Calculated properties

At the PBEsol on r²SCAN geometries level, In migration by the interstitial mechanism in V2AlC (space group P63/mmc) (remark: not checked against measurements) shows an Em in the (001) plane of 0.94 eV, an Em (3D), upper bound of 8.51 eV, a formation energy of the highest transition state for In migration, referenced to bulk In of 5.26 eV, an energy of the true interstitial relative to the lowest-energy configuration, in which it occupies a host site of 0.91 eV and an interstitial migration energy Em along a path that never takes a substitutional site of 7.78 eV.
According to DFT (r2SCAN), Al diffusion by exchange with a vacancy in tantalum nitride (space group P-62m) (Ta-site substitutional–vacancy pair, vacancy also on the Ta site) (remark: not checked against measurements; activation energies built on it missed their lab check) has an Em in the (001) plane of 3.68 eV, an Em (3D), upper bound of 4.78 eV and a highest saddle-point energy for solute jumps, relative to the most stable solute–vacancy pair of 0.50 eV.
At the optB86b-vdW on r²SCAN geometries level, Ti migration by the vacancy mechanism in Al (space group Fm-3m) (on Al's site, paired with a vacancy of Al) (remark: not checked against measurements) shows a migration energy for three-dimensional diffusion of 1.50 eV, a highest saddle-point energy for solute jumps, relative to the most stable solute–vacancy pair of 1.50 eV and an Eb(solute–vacancy), with Eb > 0 for attraction of 0.06 eV.
At the DFT (PBEsol) level, diffusion of the pair of substitutional Cl and a vacancy on Ru sites in bulk CsCl-type RuAl (remark: not checked against measurements) shows an E_mig of 2.36 eV.
According to RPBE, diffusion of the pair of substitutional Cl and a vacancy on Al sites along the Σ3 (112)[1-10] symmetric tilt grain boundary in L12 Al3Sc (remark: not checked against measurements) has a migration activation energy Ea,m parallel to [1-10] of 1.70 eV, a migration activation energy Ea,m parallel to [11-1] of 1.64 eV, a migration barrier along the easiest direction, referenced to bulk of 0.23 eV and a migration barrier in the easiest direction minus the bulk's, plus the segregation energy of -1.16 eV.
At the DFT (PBEsol) level, diffusion of the pair of substitutional S and a vacancy on Al sites in bulk θ-CuAl2 (remark: the same calculation in r2SCAN missed its lab check) shows an E_mig of 0.86 eV.
At the DFT (r2SCAN) level, Ir_i diffusion in titanium diboride (space group P6/mmm) (remark: not checked against measurements) shows an Em in the (001) plane of 1.73 eV, an Em (3D), upper bound of 2.97 eV, an energy of the true interstitial relative to the lowest-energy configuration, in which it occupies a host site of 1.25 eV and an interstitial migration energy Em along a path that never takes a substitutional site of 0.48 eV.
According to DFT (r2SCAN), diffusion of the pair of substitutional Si and a vacancy on Ti sites along the Σ13 (510)[001] symmetric tilt grain boundary in rock-salt TiN (remark: not checked against measurements) has a migration activation energy Ea,m parallel to [1-50] of 3.91 eV.
At the DFT (r2SCAN) level, Sc diffusion by exchange with a vacancy in rhodium aluminide (space group Pm-3m) (Al-site substitutional–vacancy pair, vacancy also on the Al site) (remark: not checked against measurements; activation energies built on it missed their lab check) shows a migration energy for three-dimensional diffusion of 2.26 eV and a highest saddle-point energy for solute jumps, relative to the most stable solute–vacancy pair of 2.26 eV.
At the DFT (r2SCAN) level, Li migration by the vacancy mechanism in RuTi (space group Pm-3m) (on Ru's site, paired with a vacancy of Ru) (remark: not checked against measurements; an upper bound; activation energies built on it missed their lab check) shows a migration energy for three-dimensional diffusion of 4.20 eV and a highest saddle-point energy for solute jumps, relative to the most stable solute–vacancy pair of 2.56 eV.
At the RPBE on r²SCAN geometries level, Bi migration by the vacancy mechanism in W (space group Im-3m) (on W's site, paired with a vacancy of W) (remark: not checked against measurements) shows a migration energy for three-dimensional diffusion of 2.40 eV, a highest saddle-point energy for solute jumps, relative to the most stable solute–vacancy pair of 0.20 eV and an Eb(solute–vacancy), with Eb > 0 for attraction of 1.33 eV.
At the optB86b-vdW on r²SCAN geometries level, Al migration by the vacancy mechanism in IrAl (space group Pm-3m) (self-diffusion) (remark: not checked against measurements; an upper bound; activation energies built on it missed their lab check) shows a migration energy for three-dimensional diffusion of 2.21 eV.